HSE gives orthorhombic CuSm2RbSe4 (Cmcm, No. 63) a D_calc of 5.75 g/cm³ and a decomposition energy (negative if stable) of -23 meV per atom.

r²SCAN predicts that orthorhombic Tl2Ho5Sb2 (Cmce, No. 64) has a bulk modulus of 67 GPa.

r²SCAN+DMFT at 600 K with a fixed double counting gives hexagonal Fe3HoGe2 (P63/mmc, No. 194) a sensitivity of the electrical resistivity to a factor-of-ten decrease in the assumed scattering rate of 9 %, a thermoelectric power factor S²σ of the paramagnetic phase at 600 K from DMFT of 3.0 μW/(cm K²) and a κ_el (DMFT, PM phase, T = 600 K) of 6.7 W/(m·K).

r²SCAN, Reuss's bound at 300 K predicts that orthorhombic V2P (Pnma, No. 62) has a bulk modulus (Reuss bound) at 300 K calculated with r²SCAN of 209.5 GPa.

isotropic Eliashberg theory in r²SCAN predicts that rhombohedral NbTi3C4 (R-3m, No. 166) has a superconducting critical temperature T_c (isotropic Migdal–Eliashberg, r2SCAN, with any spin–orbit coupling correction) of 1.8 K.

r²SCAN predicts that cubic SnCaF6 (Fm-3m, No. 225) has a D_calc of 3.03 g/cm³, a decomposition energy (negative if stable) of -88 meV per atom and a cohesion energy of 4.62 eV/atom.

r²SCAN+rVV10 gives the (210) CsCl-type AlSc surface a specific surface energy of 1.72 J/m2.

r²SCAN predicts that the (112) orthorhombic Ga2CaSe4 surface (Fddd, No. 70) has a specific surface energy of 0.40 J/m2.

r²SCAN+rVV10 gives tetragonal Ga3K2 (I4/mmm, No. 139) a D_calc of 3.57 g/cm³, a decomposition energy (negative if stable) of -27 meV per atom and a cohesion energy of 2.42 eV/atom.

r²SCAN predicts that the (110) orthorhombic Ga3Mg3Li surface (Cmcm, No. 63) has a specific surface energy of 0.72 J/m2.

r²SCAN predicts that cubic GaPdV6 (Pm-3, No. 200) has a maximum local magnetic moment of 0.84 μB, a magnetization of 0.00 T, an unsigned degree of spin polarisation at E_F of 0.00 % and a FM stabilisation energy against the most favourable competing order of -14 meV per magnetic atom.

r²SCANh predicts that monoclinic TaTiHoO6 (P21/c, No. 14) has a heat of formation of -3.53 eV/atom.

Meep, on r²SCAN+rVV10 with the gap of HSE06 predicts that tetragonal BeCd3S4 (I-42m, No. 121) has a flat-lens zone efficiency at λ = 633 nm of 51.3 %.

r²SCAN+U predicts that Fe4Ti2O9 (Cc) has a maximum local magnetic moment of 3.91 μB, a magnetization of 0.00 T and a FM stabilisation energy against the most favourable competing order of -71 meV per magnetic atom.

r²SCAN gives the (211) L21 FeCo2Si surface a workfunction of 4.31 eV.

r²SCAN0 predicts that tetragonal Sr3GeO5 (I4/mcm, No. 140) has a computed band gap of 5.70 eV.